Within rev-vdW-DF2, Ta(HCl)(NH)Cl adsorbed on N-terminated ε-TaN(10-11) (remark: some starts fell apart, so it may be short-lived) is found to have a N-H bond length of the adsorbed species of 1.03 Å.

the CH$_3$C(N)NH adsorbate on the Al/Co-terminated CoAl(110) facet was studied in rev-vdW-DF2, where its N-H bond length of the adsorbed species equals 1.03 Å.

the Hf(HCl)(NH) adsorbate on the Hf/N-terminated HfN(100) facet was studied in rev-vdW-DF2 (remark: the program warned about an electronic state; some starts fell apart, so it may be short-lived), where its N-H bond length of the adsorbed species equals 1.02 Å.